DFT results

We ran r²SCAN+rVV10//rev-vdW-DF2 on the reaction CHCHCHCHCHO* + O* → CHCHCCHCHO* + OH* on the Ru(0001) surface (remark: not checked against measurements) and found that its reaction energy with each species adsorbed separately is 0.43 eV.
We ran RPBE//r²SCAN+rVV10 on the reaction H(surface) + 1/2 Br2(g) → Br(surface) + 1/2 H2(g) on Si₀.₅Ge₀.₅(100)-(2×1), with one H on each dimer atom, after replacing 0.8 H per nm² by Br (1.23 nm² surface cell) (remark: r2SCAN+rVV10 missed its lab check on metals; one random arrangement of the alloy) and found that its average ΔE of reaction over the coverage range from zero to the present coverage is -1.17 eV.
When an O atom (bonded to 2 In and 1 Ga; 2.91 Å from the defect) at interstitial H (charge -1; as a hydroxyl; nearest metals In at 2.6 Å, In at 2.6 Å, In at 2.8 Å, Zn at 3.1 Å and In at 3.2 Å) in amorphous In-Ga-Zn oxide (In:Ga:Zn = 2:2:1) is calculated with r2SCAN (remark: such values missed their lab check; a learned potential made the glass; metals trap two of the electrons, and in HSE06 such forms are almost never as stable as charge +1; includes a lasting rearrangement of the glass), the oxygen-17 quadrupolar coupling C_Q is 4.28 MHz and the asymmetry η_Q of the quadrupole coupling tensor is 0.79.
We ran PBEsol on rescaled r²SCAN geometries on a freestanding 0.72 nm (100) film of Cu (space group Fm3̄m) (4 atomic layers thick, top surface covered by an ordered hydrogen overlayer at 7.8 atoms nm⁻²) and found that its N(E_F) per atom of the conductor is 0.279 states/(eV atom).
We ran HSE06 on a vacancy–F defect pair (Va_Si–Fᵢ) in diamond cubic Si (space group Fd3̄m) (total magnetization (μB): 0 for q = +1, 1 for q = 0) (remark: the carrier changes its orbital on the way; such barriers missed their lab check, and real ones can be far lower) and found that its Marcus barrier for electron capture in charge state +1 is 0.71 eV.
We ran r2SCAN on an O atom (bonded to 2 In, 1 Ga and 1 Zn; 3.35 Å from the defect) at an O vacancy holding one H (charge +1; as H on metal; the missing O was bonded to 3 In and 1 Ga; nearest metals In at 2.2 Å, Ga at 2.3 Å, In at 2.3 Å, In at 2.7 Å and Ga at 3.6 Å) in amorphous InGaZnO4 (remark: such values missed their lab check; a learned potential made the glass) and found that its oxygen-17 quadrupolar coupling C_Q is -2.15 MHz and its asymmetry η_Q of the quadrupole coupling tensor is 0.49.
We ran B3LYP-D4/C-PCM with no outer waters on aqueous [Fe(C6H5O7)(OH)(H2O)2]⁻ (octahedral, sextet, ligand bound by 1 alcohol O and 2 carboxyl O, protonated at carboxyl O; ligand, in any protonation state: citrate) and found that its O–H bond length of the H with the most positive partial charge is 0.971 Å, its vibrational ZPE is 468.4 kJ mol⁻¹ and its CN of Fe is 6.
When Zn substituting for In (ZnIn) in c-In₂O₃ (charge +1, spin 1, on the In site with 6 O at a mean 2.19 Å, about C2 symmetry, nucleus: In with 6 O at 2.12 to 2.27 Å, 2.27 Å from the atom with the most spin, mean of 2 alike) is calculated with PBEsol on HSE06 geometries (remark: a lower, rearranged state exists; the isotropic part lacks core polarization), the isotropic hyperfine coupling constant a_iso for ¹¹⁵In is -29.2 MHz and the anisotropic ¹¹⁵In hyperfine interaction constant b (A∥ = a + 2b) is -0.90 MHz.
We ran LAK on r²SCAN geometries on a Zn atom (neighbours O at 1.88, 1.90, 2.06 and 2.09 Å; H at 2.04 Å; nearest metal Zn at 2.76 Å; 2.04 Å from the defect) at interstitial H (charge 0; as H on metal; nearest metals Zn at 1.7 Å, Zn at 2.0 Å, In at 2.9 Å, In at 3.0 Å and In at 3.2 Å) in amorphous In-Ga-Zn oxide (In:Ga:Zn = 3:1:1) (remark: a learned potential made the glass; the structure isn't a minimum in HSE06; the isotropic part lacks core polarization; this form is never the stable one in HSE06) and found that its Fermi contact term a_iso for ⁶⁷Zn is -22.8 MHz, its ⁶⁷Zn hyperfine tensor eigenvalue closest to zero is -19.1 MHz, its ⁶⁷Zn hyperfine tensor eigenvalue of second-largest magnitude is -22.1 MHz and its ⁶⁷Zn hyperfine principal value (largest in magnitude) is -27.1 MHz.
When gaseous WF3Cl2⁻ (triplet, anion of: dichlorotrifluorotungsten) is calculated with r²SCAN-D4//ωB97X-D3(BJ) (remark: the singlet is spin-contaminated, so the true gap is probably about twice this), the singlet–triplet electronic energy gap (E_S − E_T) is 0.36 eV.
When the reaction FC6H4NH2* → FC6H4NH2 at a full inhibitor layer of FC6H4NH2 (bound by FC6H4NH2 + OH* → C6H5NF* + H2O; 3.6 per nm²) on amorphous Al2O3 with 7.2 OH per nm² (1.11 nm² cell) is calculated with r²SCAN+rVV10 (remark: this method missed its lab check on layers' densities and losses; one patch of a glass that a learned potential made; the slab has a lower form), the ΔE_r (gaseous product desorbed) is 1.44 eV.
When the reaction O-H* + MoO2Cl2 → O-MoO2Cl* + HCl at a full inhibitor layer of ethanol (bound by EtOH + OH* → C2H5O* + H2O; 5.9 per nm²) on a-HfO₂ with a surface OH coverage of 6.7 per nm² (1.19 nm² supercell) is calculated with optB88-vdW//r²SCAN+rVV10 (remark: not checked against measurements; a surface atom is drawn up, over an unknown barrier; from a constrained structure, not a true saddle; one patch of a glass that a learned potential made; the true top may be higher), the ΔE_TS (vs. separated reactants) is 0.39 eV, the reaction barrier from the adsorbed state is 1.08 eV and the transition-state destabilization by the inhibitor (positive if raised), inhibited minus uninhibited surface at their respective best sites is 1.35 eV.
We ran PBEsol on rescaled r²SCAN geometries on a freestanding 1.8 nm (110) film of NTi (space group Fm3̄m) (thickness of 12 atomic planes) (remark: functionals differ widely on its moments) and found that its density of states at the Fermi level is 0.462 states/(eV atom).
When La substituting for Ta at the unstable stacking fault for 1/2[11̄1] slip on (110) in Ta (space group Im3̄m) is calculated with PBEsol on r²SCAN geometries (remark: not checked against measurements), the segregation energy at the site closest to the fault plane (negative = bound) is -0.428 eV.
We ran rev-vdW-DF2 on the reaction Mo(N(CH3)2)* + H* → Mo* + HN(CH3)2* on Mo(321) (remark: this method missed its lab check; the saddle is only one stage's, and another may be higher; the barrier may be too low, as DFT didn't follow the whole path; DFT didn't follow the whole path) and found that its activation barrier with respect to the separately adsorbed reactants is 1.50 eV.
When the gas-phase reaction InH2F → InH2 + F is calculated with a collision-limit estimate on ωB97M(2)//PBE0-D3(BJ) (remark: not checked against measurements), the log10 k_∞ (s⁻¹), upper bound, 200 °C is -38.2, the log10 k_∞ (s⁻¹), upper bound, 300 °C is -28.7 and the log10 k_∞ (s⁻¹), upper bound, 400 °C is -22.0.
We ran vdW-DF2 on H₂O₂ on the bare titanium (0001) surface (coverage 0.84 per nm², reacted: split into 2 × OH (on Ti), 1 O-O bond opened) and found that its shortest interfacial O-Ti bond, adsorbate O to substrate Ti is 2.13 Å.
When Na substituting for Ga (NaGa) in β-Ga₂O₃ (charge -1, spin 1/2, on the Ga site with 6 O at a mean 2.00 Å, about C1 symmetry, nucleus: Ga with 4 O at 1.83 to 1.85 Å, 3.16 Å from the atom with the most spin) is calculated with DD-PBE0 on HSE06 geometries, the ⁶⁹Ga nuclear quadrupole coupling eQV_zz/h is 12.6 MHz and the Voronoi spin population of the atom is -0.002 electrons.
When the reaction GeH2(g) + H* → GeH3* (insertion in a surface bond) at a surface Ge atom on H-covered Ge(110) (1.36 nm² cell) is calculated with r²SCAN+rVV10, the length of the newly formed Ge-Ge bond in the product is 2.43 Å and the d_Ge-H (new bond, final state) is 1.52 Å.
We ran a collision-limit estimate on r²SCAN-D4//PBE0-D3(BJ) on the gas-phase reaction [In(NEtMe)3]2 → 2 In(NEtMe)3 (remark: not checked against measurements) and found that its log10 k_∞ (s⁻¹), upper bound, 200 °C is 2.3, its log10 k_∞ (s⁻¹), upper bound, 300 °C is 5.7 and its log10 k_∞ (s⁻¹), upper bound, 400 °C is 8.1.
We ran scalar-relativistic Hartree-Fock on an isolated Sb⁰–Os⁰ atom pair (head-on impact, CM-frame energies, lowest electronic state obtained) (remark: not checked against measurements) and found that its closest-approach distance at 1000 eV is 0.754 Å and its closest-approach distance at 3000 eV is 0.555 Å.
When the gas-phase dissociation Pd(CO)2⁺ → Pd(CO)⁺ + CO is calculated with ωB97M-V//ωB97X-D3(BJ) (remark: not checked against measurements; unsure, as CCSD(T) disagrees), the dissociation energy at 0 K is 1.40 eV.
We ran r2SCAN on O interstitial in 2:1:3 (In:Ga:Zn) amorphous In-Ga-Zn oxide (at a site where it rests at charge 0 as a peroxide ion, with O bonded to Zn at 1.90 Å, Zn at 2.05 Å, and O bonded to Zn at 2.08 Å, Zn at 2.12 Å, In at 2.14 Å, Fermi level at the conduction band minimum, against ½O2) (remark: a learned potential made the glass; not checked against measurements, and a related check on crystals missed; one site in one model) and found that its energy required to form the defect in charge state 0 is 0.72 eV and its energy required to form the defect in charge state -2 is -0.94 eV.
We ran r²SCAN + T-matrix and Boltzmann transport on substitutional Be (BeC) in diamond (C) (-2 charge state, 1 × 10²⁰ defects per cm³, at 300 K within the relaxation time approximation, excluding scattering by free carriers) (remark: this method missed its lab check on dopants that give free carriers) and found that its frequency below which phonons carry 50% of the heat is 9.5 THz and its mean free path below which phonons carry 50% of the heat is 750 nm.